Computed values

| compound | symmetry | system | theory | remark | mean electron mass [electron masses] | experiment |
|---|---|---|---|---|---|---|
| 24H-cadmium diiodide | - | 2D form, 2 layers | PBE+D3(BJ) | - | 0.46 | - |
| Ge2Sb4SeTe7 | Cm, monoclinic | - | r²SCAN+rVV10 | doubtful: the gap is so narrow that the bands may be inverted | 0.19 | - |
| titanium(IV) oxide | P6_222, hexagonal | - | r2SCAN meta-GGA | - | 1.21 | TiO2 (anatase, I41/amd): electron mass 1 m_e (single crystal) |
| InB2AlP4 | Amm2, orthorhombic | - | SCAN | - | 0.52 | - |
| Cs2AgGaCl6 | P-3m1, trigonal | - | PBE+D3(BJ) | - | 0.73 | - |
| LaScTa2O8 | C2, monoclinic | - | DFT-LDA | - | 1.41 | - |
| SnGeSi8C10 | C222, orthorhombic | - | GFN1-xTB (tight binding) | - | 0.42 | - |
| Sr3ZrHfTiO9 | Amm2, orthorhombic | - | mBJ | - | 1.12 | - |